Calculated properties

crystal, space group, theory, volume [Å³/atom]
hexagonal CsZrBr3, P63/mmc, GGA-PBEsol, 31.4